1. a shorted capacitor of polar (Pca21) HfO2 (001) between Mo(110) electrodes, 8 cation planes thick, bcc Mo strained to fit the film, abrupt single-domain model, polarization counted from cubic fluorite, with 1/2 O removed and 1/2 N added for each outermost cation at its top interface, polarized away from the top interface: RPBE on r2SCAN+rVV10 geometries (remark: not checked against measurements; includes any change in the interface's reconstruction) energy change from the stoichiometric interface (relative to O2 and N2 at 0 K, uncorrected) 2.03 eV per O replaced
2. Rh(111)/Pca2_1-Hf0.5Zr0.5O2(111)/Rh(111) junction in short circuit, 6 cation planes thick, ordered alloy, fcc Rh strained to fit the film, abrupt single-domain model, polarization counted from cubic fluorite, with 1/2 O removed and 1/2 F added for each outermost cation at its top interface, polarized away from the top interface: PBEsol on r2SCAN+rVV10 geometries (remark: not checked against measurements; includes any change in the interface's reconstruction) energy change from the stoichiometric interface (relative to O2 and F2 at 0 K, uncorrected) -0.28 eV per O replaced